Calculated properties

O1 Ru1 Zr3 (Cmcm), dilute Cu impurity by r²SCAN (remark: it replaces Ru) -> enthalpy of solution at saturation -0.16 eV, ΔV -1.7 Å³ per solute atom
ThSi2-type yttrium disilicide (I41/amd), dilute Se impurity by r²SCAN (remark: it replaces Si) -> enthalpy of solution at saturation 2.56 eV, ΔV 12.4 Å³ per solute atom, maximum binding energy between the solute and a neighbouring vacancy 1.26 eV
CaZnGe (P63/mmc), dilute Nb solute by r²SCAN (remark: it replaces Ca) -> enthalpy of solution at saturation 2.08 eV, ΔV -17.2 Å³ per solute atom, magnetic moment of the solute atom 1.8 Bohr magnetons
Ca1 Pt2 (P63/mmc), dilute Al impurity by r²SCAN (remark: it replaces Pt) -> enthalpy of solution at saturation 0.14 eV, ΔV -0.8 Å³ per solute atom